Calculated properties

Ba2ZnSi3 in Fmmm by DFT-r2SCAN -> N(E) within ~0.4 eV of E$_F$ 0.391 states/eV per atom
TaW2SnS8 in P3m1, neutral W vacancy (site 1 of 2), 36-atom cell, from the pure elements by SevenNet-0 (machine-learned potential) (remark: doubtful: it includes the strain energy of another functional's geometry) -> formation enthalpy 4.60 eV
intermetallic TiCuAl$_6$ in P4/mmm, no. 123 by DFT-r2SCAN -> N(E) within ~0.4 eV of E$_F$ 0.484 states/eV per atom
CsMgTlTe$_2$ (cesium magnesium thallium telluride) in C2/m, no. 12 by DFT-PBEsol -> electron effective mass m* 0.61 mₑ
intermetallic YNiGa in Pnma, no. 62 by rev-vdW-DF2 -> N(E) within ~0.4 eV of E$_F$ 0.704 states/eV per atom
intermetallic CoNi$_8$ in I4/mmm, no. 139, point defect $\mathrm{Pt_{Ni}}$ (next to 1 Co and 11 Ni), substitution level 1/24 by PET-OMat-S (machine-learned potential) -> energy of substitution -0.19 eV
HfZrVS$_6$ (hafnium zirconium vanadium sulfide) in Cm, no. 8 by HSE06+D3(BJ) (remark: doubtful: it includes the strain energy of another functional's geometry) -> ΔE$_f$ -1.58 eV/atom
BaSr5ZrO8 in Immm by DFT-r2SCAN -> electron effective mass m* 0.61 mₑ
Cu2GeSeTe2 in Cmc21, neutral Se vacancy, 36-atom cell, from the pure elements by DFT-HSE06 (remark: doubtful: it includes the strain energy of another functional's geometry) -> formation enthalpy 1.95 eV
Ta$_4$WC$_5$ (tantalum tungsten carbide) in I4/mmm, no. 139 by DFT-HSE06 -> N(E) within ~0.2 eV of E$_F$ 0.308 states/eV per atom
H$_2$InAsO$_5$ in P$\bar{1}$, no. 2, point defect $\mathrm{Zn_{In}}$, substitution level 1/4 by DFT-HSE06 (remark: doubtful) -> computed largest spacing between adjacent energy levels near the Fermi level 2.262 eV
intermetallic NbRuAu(100) slab in Cmcm, no. 63, d$_{slab}$ = 4.6 Å by DFT-PBEsol -> computed bandgap energy 0.00 eV
Li$_5$NbO$_5$ (lithium niobium oxide) in C2/c, no. 15, point defect $\mathrm{v_{Li}}^{0}$ (site 1 of 3), 44-atom supercell by vdW-DF-cx -> net magnetic moment of the simulation cell (spin only) 0.995 Bohr magnetons, largest local spin magnetic moment μ$_{spin}$ 0.219 Bohr magnetons
K$_2$TeIBr$_3$ in Fmm2, no. 42 by DFT-PBEsol -> incompressibility 11 GPa
ScTaS4 in P2/m, sheet, 2 layers by vdW-DF -> energy of cleavage 0.34 J m⁻²
L12 Ni$_3$Ge(311) slab, d$_{slab}$ = 4.3 Å by BEEF-vdW -> work function Φ 4.90 eV
LaBrI$_2$ in Cmcm, no. 63 by rVV10 -> lowest zone-centre optic mode frequency (negative when imaginary) 47.45 cm⁻¹
CuAsSe$_2$ in Pnma, no. 62, point defect $\mathrm{Se_{i}}^{0}$, 32-atom supercell by HSE06+D3(BJ) -> computed largest spacing between adjacent energy levels near the Fermi level 0.654 eV, computed HOMO-LUMO gap 0.654 eV
Fe$_5$Ni$_6$Ge (iron nickel germanide) in Immm, no. 71, (001) surface, d$_{slab}$ = 10.5 Å by DFT-PBEsol -> N(E) within ~0.2 eV of E$_F$ 0.869 states/eV per atom, spin polarisation in the vicinity of the Fermi level -49.00 %, largest local spin magnetic moment μ$_{spin}$ 2.974 Bohr magnetons
Pu2Rh2In in P4/mbm, (100) surface, 11.1 Å film by DFT-PBEsol -> magnetic moment 2.02 μB per atom
Ti4CO5 in C2/m by DFT-PBEsol -> Debye temperature Θ$_D$ from the average sound velocity 670.0 K
intermetallic Ni$_2$InBi in P$\bar{6}$m2, no. 187, point defect $\mathrm{Sb_{Bi}}$ (site 1 of 2), substitution level 1/9 by SCAN+rVV10 (remark: doubtful: it includes the strain energy of another functional's geometry) -> energy of substitution -0.75 eV
intermetallic Zr$_3$Fe(110) slab in P4/mmm, no. 123, d$_{slab}$ = 6.8 Å by DFT-r2SCAN (remark: doubtful: it includes the strain energy of another functional's geometry) -> surface energy σ 1.63 J m⁻²
intermetallic NiCuSn$_6$ in R$\bar{3}$, no. 148 by r2SCAN+SOC -> N(E) within ~0.4 eV of E$_F$ 0.420 states/eV per atom